Computed values

ZnSc2Au (space group Fm-3m) / WC / mean density of states in a window of roughly ±0.2 eV centred on E_F: 0.741 states/eV per atom / ⟨v_F⟩: 3.904 10⁵ m/s
SrCaWMoO8 (space group I-4, #82) / PBEsol / cell volume per atom: 13.6 A^3/atom
Ti3MoAl4 (space group C2, #5) / r2SCAN / mean density of states in a window of roughly ±0.2 eV centred on E_F: 0.793 states/eV per atom
TaNbNi (space group Cmmm) / r2SCAN / cell volume per atom: 15.4 A^3/atom
wurtzite SiGe / ωB97X / calculated smallest valence-to-conduction band gap at the same k-point: 5.431 eV
CuAsSe (space group P-3m1, #164) / PET-MAD-S 1.6 (machine-learned potential) / polycrystalline shear modulus in the Voigt-Reuss-Hill approximation: 22.10 GPa / VRH-averaged elastic modulus E: 59.76 GPa / c11: 102.0 GPa / c12: 62.43 GPa / c13: 38.01 GPa / c33: 124.3 GPa
Ba2CaLaSb2 (space group P-4m2, #115) / r2SCAN+SOC (remark: doubtful: the average over energy may be far from the value at the Fermi level itself, and can even change the other way) / mean density of states in a window of roughly ±0.2 eV centred on E_F: 1.395 states/eV per atom
HfNbN2 (space group Pmm2, #25) / HSE06 / mean density of states in a window of roughly ±0.2 eV centred on E_F: 0.433 states/eV per atom / ⟨v_F⟩: 3.898 10⁵ m/s